Ta3N5 (Cmcm), Pd on Ta's site, on the 4c site with 6 N neighbours at a mean 2.08 Å
functional: DD-RSH-CAM
remark: a lower state may be missing; a further charge may be stable
lower end of the stable charge-state range: -3 e

amorphous multicomponent oxide with In, Ga and Zn cations in a mole ratio of 3:2:1, In atom (bonded to 5 O; 3.33 Å from the defect) at interstitial H (charge -1; as H on metal; nearest metals Ga at 1.7 Å, Ga at 1.9 Å, Ga at 2.8 Å, Ga at 2.9 Å and In at 3.3 Å)
functional: DFT (r2SCAN)
remark: not checked against measurements; a learned potential made the glass; usually not the lowest form at this charge; without the cell's charged background, about 0.2 eV higher per unit of positive charge; with the core hole its sign may differ
initial-state ΔBE(In 1s) vs. the In mean in the defect-free film: -0.04 eV
In 1s binding energy shift in the initial-state approximation, relative to the same atom without the defect: -0.03 eV

AlN(0001) with every outermost Al singly capped (NH2:NH3 = 3:1), after adsorptive uptake of 1.0 HCl nm⁻², reaction HCl(g) → HCl(surface, split or whole), 1.00 nm^2 surface supercell
functional: HSE06//r²SCAN+rVV10
remark: not checked against measurements; a rebuilt layer, which a real surface needn't reach; the polar slab has an unscreened field
mean energy of reaction for building up this coverage from zero: -1.36 eV

V_O–N complex near the a-Al2O3/a-InGaZnO4 interface, 1.6 angstroms inside the InGaZnO4 (amorphous) from interface 2
functional: TASK
remark: one site in one model; shallow levels aren't counted; includes a wider rearrangement of the stack; a more oxidized form may be more stable
q(EF = E_VBM), a-InGaZnO4: 5 e

monoclinic HfO2 (P21/c), W on Hf's site next to a vacancy of Hf, net spin 0 μB at charge -2 and 1 μB at charge -3
functional: DFT (r2SCAN)
ΔQ (-2/-3): 1.83 amu^½ Å
largest atomic displacement between the -2 and -3 charge states: 0.15 Å

a-Al2O3 on a-InGa3Zn2O8, added N atom (bonded to 1 H at 1.01 Å and 3 Al at 1.81 to 1.94 Å; 0.8 Å into the amorphous Al2O3 from the interface) at an O vacancy with added NH (charge 0; 0.6 Å into the amorphous Al2O3 from the interface) in a stack
functional: hybrid DFT (HSE06)
remark: one small model of the interface; includes a wider rearrangement of the stack
IAO partial charge on N in the ground state: -1.02 e

polar orthorhombic (Pca21) HfO2 with N on 3.12% of the anion sites and compensating vacancies on 1.56% of the O sites, (111) film at +2% biaxial strain, Hf32O61N2 cell, uniform polarization reversal with the polar and spacer layers swapping roles
functional: DFT (r2SCAN)
remark: the same calculation in r2SCAN+rVV10 missed its lab check; another path to the same state is lower; real films switch at far lower fields
Ec,int from the path's maximum slope, forward direction: 11.7 MV/cm
Ec,int from the path's maximum slope, backward direction: 11.1 MV/cm

the reaction CH3CH2CH2CH* → CH3CH2CH2C* + H* on Al/Ru-terminated RuAl(110)
functional: harmonic transition-state theory on RPBE//rev-vdW-DF2
remark: no saddle was found on the path
log10 of the rate constant of the forward reaction in s⁻¹ at 200 °C: 10.9
log10 of the rate constant of the forward reaction in s⁻¹ at 300 °C: 11.5
log10 of the rate constant of the forward reaction in s⁻¹ at 400 °C: 11.9
log10 of the backward rate constant in site⁻¹ s⁻¹ at 300 °C and unit coverages: 3.7